| Compound | Space group | Theory | Remark | Result |
|---|---|---|---|---|
| CrGe₂F₆ | C2/c, #15 | r²SCAN+U+rVV10 | - | calculated direct band gap deformation potential ∂E_g,dir/∂ln V -4.34 eV; logarithmic volume derivative of the magnetic moment -0.03; inverse volume compressibility 9.5 GPa |
| PtNb8S20 | C2/m | r²SCAN+rVV10 | metallic, and in good metals electrons carry most of the heat | B/G 1.84; longitudinal sound velocity 3.99 km s⁻¹; shear-wave speed c_s 2.24 km s⁻¹; average elastic wave velocity v_m 2.49 km s⁻¹; Debye temperature 274 K; minimal lattice thermal conductivity (k_min) 0.64 W/m·K |